Calculated properties

hexagonal HfCu2 (space group P6/mmm), +2.25% biaxial strain in the (0001) plane / r2SCAN+SOC (remark: doubtful) / strain energy Es 11.81 meV per atom
Sr4Au4As3P (space group Imm2), -1% biaxial strain in the (001) plane / PBEsol / strain energy Es 1.183 meV per atom / average in-plane stress (σxx + σyy)/2 (tensile > 0) -0.776 GPa
BeHg2Zn2Se5 (space group I-4m2), -2.4% uniaxial strain along [100] / PBEsol / strain energy Es 2.851 meV per atom / tension-positive uniaxial stress -1.628 GPa
cubic antiperovskite Ca3GeO (space group Pm-3m), +1.5% uniaxial strain along [001] / BEEF-vdW / strain energy Es 1.450 meV per atom / tension-positive uniaxial stress 1.473 GPa
monoclinic ordered As2Se1.5Te1.5 (space group Cm), -3% biaxial strain in the (100) plane, other dimensions held / PET-OMAD-S+D3(BJ) (machine-learned potential) / strain energy Es 17.99 meV per atom / average in-plane stress (σxx + σyy)/2 (tensile > 0) -4.343 GPa
tetragonal LaPdGe2Si (space group I4mm), +1% biaxial strain in the (100) plane / MACE-MPA-0 (machine-learned potential) / strain energy Es 1.751 meV per atom / average in-plane stress (σxx + σyy)/2 (tensile > 0) 1.371 GPa
tetragonal Al3PAs2 (space group I-4m2), -1% biaxial strain in the (001) plane / PBEsol / strain energy Es 1.630 meV per atom / average in-plane stress (σxx + σyy)/2 (tensile > 0) -1.181 GPa
tetragonal Rb3CdH5 (space group I4/mcm), +0.8% biaxial strain in the (001) plane / PBEsol / strain energy Es 0.200 meV per atom / average in-plane stress (σxx + σyy)/2 (tensile > 0) 0.192 GPa
AlNbO4 (space group Cmmm), +2% biaxial strain in the (100) plane, other dimensions held / MACE-MPA-0+D3(BJ) (machine-learned potential) / strain energy Es 13.80 meV per atom / average in-plane stress (σxx + σyy)/2 (tensile > 0) 10.02 GPa
rhombohedral ordered Cd0.6Hg0.4Se0.2Te0.8 (space group R3m), -2.4% biaxial strain in the (10-10) plane / r2SCAN / strain energy Es 7.697 meV per atom / average in-plane stress (σxx + σyy)/2 (tensile > 0) -1.506 GPa
Mg5S4Te (space group I-4m2), -1% biaxial strain in the (001) plane / LDA / strain energy Es 0.670 meV per atom / average in-plane stress (σxx + σyy)/2 (tensile > 0) -0.467 GPa
phase III KNO3, +1% biaxial strain in the (10-10) plane / PBEsol / strain energy Es -0.008 meV per atom / average in-plane stress (σxx + σyy)/2 (tensile > 0) 0.252 GPa
Sn4GeSi3 (space group R3m), +4.5% shear strain between [1-100] and [0001] / HISS / strain energy Es 6.400 meV per atom / shear stress τ 1.698 GPa
hexagonal Sc5C3N (space group P6_3mc), +4.5% shear strain between [0001] and [1-100] / r2SCAN / strain energy Es 4.597 meV per atom / shear stress τ 2.144 GPa
rhombohedral RbLi2YCl6 (space group R-3), +3.6% shear strain between [0001] and [1-100] / PET-OMAD-S (machine-learned potential) / strain energy Es 0.616 meV per atom / shear stress τ 0.194 GPa
tetragonal Sr3Sc2O6 (space group I4/mmm), -2.4% biaxial strain in the (001) plane / SevenNet-l3i5 (machine-learned potential) / strain energy Es 11.60 meV per atom / average in-plane stress (σxx + σyy)/2 (tensile > 0) -5.114 GPa